DFT results

We ran LAK on r2SCAN geometries on an O atom (bonded to 2 In and 2 Zn; 3.87 Å from the defect) at interstitial H (charge +1; as a hydroxyl; nearest metals Ga at 2.3 Å, Zn at 2.5 Å, Zn at 2.7 Å, In at 2.8 Å and In at 3.5 Å) in amorphous InGaZnO4 generated with a cooling rate of 270 K/ps (remark: such values missed their lab check; a learned potential made the glass; includes a lasting rearrangement of the glass) and found that its ¹⁷O quadrupolar coupling constant C_Q is -1.68 MHz.